Calculated properties

1. In2TeS (Fmmm), at 4 GPa: PET-OMAD-S (machine-learned potential) mean atomic volume 24.7 Å^3/atom
2. Ge2InSbTe5 (P3m1), -0.8% uniaxial strain along [1-100]: rev-vdW-DF2 mean atomic volume 31.1 Å^3/atom
3. monoclinic Ni3Cu5 (P2/m), under biaxial strain of +1.5% in the (010) plane: SevenNet-0 (machine-learned potential) mean atomic volume 11.6 Å^3/atom
4. tetragonal AgBiGe2P4 (I-4), under biaxial strain of +1% in the (001) plane: SevenNet-0 (machine-learned potential) mean atomic volume 24.0 Å^3/atom